Computed values

CaCu [P21/m] | DFT-r2SCAN | modulus of rigidity (G): 21 GPa | Young's modulus: 53 GPa
fcc osmium | DFT-r2SCAN | mean energy for a set of vacant lattice sites: 3.01 eV
Ba24CrZr5O36 [P-1] | DFT-r2SCAN | E_form: -3.03 eV atom⁻¹
La2O4 [C2/m], interstitial Cl (Cl(i)) | r2SCAN, against HSE06's band edges | E_A − E_V: 1.19 eV | deepest defect energy level (above the VBM or below the CBM, whichever is closer): 1.19 eV
YGe3 [Cmcm], (010) surface | DFT-r2SCAN (remark: on the Y side of (010), next to Y) | H2 dissociation barrier starting from the gas-phase molecule at the r2SCAN level: 0.27 eV | r2SCAN H2* dissociation barrier: 0.43 eV | E_TS(H2 dissociation, r²SCAN): 0.27 eV | dissociative chemisorption energy of H2 with fragments on neighbouring sites at the r²SCAN level: -1.05 eV
(001)-oriented MgPd5Te surface [P4/mmm] | DFT-r2SCAN | work function Φ: 4.93 eV
Cu2In9Rb [P6/mmm] | r2SCAN+rVV10 | net spin moment: 0.00 μ_B/atom
chalcopyrite magnesium germanium diarsenide | DD-r2SCANH with spin-orbit coupling | lowest direct band-to-band transition energy minus band gap in DD-r2SCANH: 0.00 eV
(001)-oriented CdCu2Se2SnTe2 surface [Fmm2] | r2SCAN+rVV10 | surface energy: 0.40 J/m2
(10-10)-oriented Sc3Si5 surface [P-62m] | r2SCAN+rVV10 | surface energy: 1.24 J/m2
PSb3Se6 [P2_1/m] | HSE06+D3 | E_form: -0.14 eV atom⁻¹
chalcopyrite magnesium germanium diphosphide | derived from HSE06, and from the study of doping limits (r2SCAN, against HSE06's band edges) | Fermi energy range ΔE_F between the two doping limits: 1.53 eV